Computed values

Formula  Method  Remark  Rate per path of exchange with a surface atom (25 °C) [s⁻¹]  Rate per path of exchange with a surface atom (100 °C) [s⁻¹]  Rate per path of exchange with a surface atom (250 °C) [s⁻¹]  Rate per path of exchange with a surface atom (400 °C) [s⁻¹]
Co monomer on Cu(111) with a quarter of the first-layer atoms replaced by Mg  transition-state theory on r²SCAN+rVV10  not checked against measurements; a lower route may have been missed; the added element's arrangement is assumed; the prefactor is assumed, and may be tenfold off  0.00059  0.94  4200  440000
isolated Au adatom on Fe(100)  transition-state theory on r²SCAN+rVV10 with RPBE's prefactor  this method missed its lab check on barriers; the prefactor is assumed, and may be tenfold off  2.6e-05  0.061  420  57000
a single Al adatom on Ag(111) under 3% of biaxial compression  transition-state theory on r²SCAN+rVV10  not checked against measurements; the prefactor is assumed, and may be tenfold off  40  5900  1.7e+06  4.1e+07
isolated Ni adatom on Au(111)  transition-state theory on RPBE with r²SCAN+rVV10's prefactor  the same calculation in r2SCAN+rVV10 missed its lab check on barriers; the prefactor is assumed, and may be tenfold off  9300  480000  4.3e+07  5.3e+08